DFT results

Mg2SiO4 (I-42d), at 6 GPa
functional: DFT (PBEsol)
softest optical mode frequency at q = 0 (negative if unstable): 160.9 1/cm
ε_∞ (isotropic average): 2.873
zero-frequency electronic refractive index (directional average): 1.695
optical birefringence (extraordinary minus ordinary): -0.023
expt.: Mg2SiO4 (forsterite, Pnma) at ambient pressure: size of the birefringence 0.035 (at 589 nm, gamma minus alpha); Mg2SiO4 (olivine) at ambient pressure: refractive index 1.651 (at 589 nm, mean index)

Ga2Te2BrI (Cm)
functional: DD-r2SCANH
theoretical minimum direct band gap: 2.345 eV

Cr2Mn3Al (P4/mmm, tetragonal), at 5 GPa
functional: rSCAN
volume: 11 A^3/atom

In3Ga2N5 (R3m, rhombohedral)
functional: r2SCAN+SOC
remark: doubtful: it includes the strain energy of another functional's geometry
ΔE_f: -0.2 eV atom⁻¹